Simulation summary

Calculations on CuC₃N₃H₄Cl (No. 2) with r²SCAN+rVV10 yield a volumetric mass density of 2.33 g/cm3, an energy above the convex hull of competing phases of 238 meV atom⁻¹ and a crystal binding energy relative to isolated atoms of 4.48 eV/atom.
With r2SCAN, we obtain for the (110) surface of ErAl2 (Fd-3m) a WF of 4.00 eV.